Simulation summary

Crystal & Space group & System & Method & Remark & Formation energy [eV per atom] & expt. \\
\hline
C2NbSi & P3m1 & - & PET-OMat-S (machine-learned potential) & - & 0.14 & - \\
F4KNaNi & Fmm2 & - & DFT (r2SCAN) & - & -2.68 & - \\
S3Se5W4 & P3m1 & P3m1 order with 15% unlike pairs & DFT (r2SCAN) & doubtful: it includes the strain energy of another functional's geometry & -0.69 & - \\
GaO7PPb3 & P63mc & - & DFT (PBEsol) & doubtful: it includes the strain energy of another functional's geometry & -1.52 & - \\
B2Ni6Pb5 & P-62m & - & DFT (PBE) & - & 0.02 & - \\
TaTe2 & P63/mmc & - & r2SCAN+rVV10 & - & -0.39 & - \\
Y2ScAlN4 & R3m & - & SCAN & doubtful: it includes the strain energy of another functional's geometry & -1.78 & - \\
CsBC7 & Amm2 & - & PET-OMAD-S (machine-learned potential) & - & -0.12 & - \\
CrCuF6Ni & P321 & - & PBE+U & - & -2.33 & - \\
S3TeZr2 & P3m1 & - & PBE+D3(BJ) & - & -1.30 & - \\
B2GaSb3 & Cc & - & SevenNet-l3i5+D3(BJ) (machine-learned potential) & - & 0.30 & - \\
MnSb2F12 & P-1 & - & DFT-LDA & doubtful: it includes the strain energy of another functional's geometry & -2.44 & - \\
Mn4O9Ta2 & P-3c1 & - & PBE+U & - & -2.68 & - \\
SnTe8TiZr2 & P2/m & - & PBE+D3(BJ) & - & -0.61 & - \\
HO2Sc & R-3m & - & rev-vdW-DF2 & - & -2.72 & HO2Sc (orthorhombic): formation enthalpy = -2.8328 eV/atom (298 K) \\
NiRuTiW & P4mm & - & DFT (PBE) & - & -0.16 & - \\